We ran r2SCAN on the Co(Pd) defect in cubic RuPdP (space group F-43m) (1 in 8) and found that its density of states within about 0.4 eV of the Fermi energy is 0.488 states/eV per atom.
We ran HSE06 on the Te(Se)[0] defect (next to 4 Hg) in monoclinic CdHg5Se2Te4 (space group Cm) (36-atom cell, from the pure elements) (remark: doubtful: it includes the strain energy of another functional's geometry) and found that its formation enthalpy is 0.10 eV.
When a neutral Ar interstitial in Ba5SnS6 (space group C2/m) (36-atom cell) is calculated with DD-RSH-CAM, the calculated maximum bandgap in the neighbourhood of the Fermi energy is 2.939 eV and the calculated energy separation between the highest filled and lowest empty states is 2.939 eV.
We ran r2SCAN on tetragonal Pb3SnSe4 (100) (space group I4/mmm) (9.1 Å film) and found that its mean NN distance is 2.971 Å, its slab thickness between the outermost nuclei is 6.034 Å and its shortest interatomic contact is 2.897 Å.
When orthorhombic TiCoNi2Al2 (010) (space group Cmmm) (12.4 Å film) is calculated with PBEsol+DMFT, the maximum PM-phase persistent d-shell moment is 0.130 Bohr magnetons, the max. instantaneous d moment is 1.598 Bohr magnetons and the m*/m_band is 1.257.
When the As(S) defect in rhombohedral CuHfNS (space group R-3m) (1 in 8) is calculated with HSE06, the substitution energy is 2.08 eV.
When the V(W)[0] defect (site 2 of 3) in rhombohedral Ta2W3S9Se (space group R3m) (45-atom cell) is calculated with r2SCAN+rVV10, the density of states within about 0.4 eV of the Fermi energy is 0.286 states/eV per atom.
We ran SG4 on the Ba(i)[0] defect in tetragonal Ba2Au3Sn4Bi (space group P-4m2) (30-atom cell) and found that its density of states within about 0.4 eV of the Fermi energy is 0.413 states/eV per atom.
We ran r2SCAN on monoclinic Mg3S2Se (space group Cc) and found that its lattice parameter a is 7.048 Å, its b is 12.21 Å and its cell length c is 7.043 Å.
We ran r2SCAN+D3(BJ) on a two-dimensional (2D) nanosheet of rhombohedral Ti2PSe2 (space group R-3m) (1 layer) and found that its E_f is -1.24 eV atom⁻¹.
We ran PBEsol on Ga substituting for Sb in La3Sb (space group Pm-3m) (1 in 8) and found that its density of states within about 0.4 eV of the Fermi energy is 1.149 states/eV per atom.
We ran r2SCAN on a sheet of Sn2O3 and found that its lattice parameter a is 3.224 Å, its b is 14.92 Å and its z_max − z_min of the atomic positions is 4.931 Å.
We ran HSE06 on hexagonal SrCuP (11-20) (space group P-6m2) (6.1 Å film) and found that its calculated band gap is 0.89 eV.
We ran LDA on the (100) surface of B2NP (space group P-4m2) (13.0 Å film) (remark: doubtful: it includes the strain energy of another functional's geometry) and found that its surface energy γ is 1.44 J/m2.
When monoclinic CsNaMgO2 (110) (space group C2/c) (10.0 Å film) is calculated with PBEsol, the EA is 0.92 eV.
When the Hg(Al) defect (6-fold site) in trigonal Pt2Al3 (space group P-3m1) (1 in 18) is calculated with HISS, the density of states within about 0.4 eV of the Fermi energy is 0.165 states/eV per atom.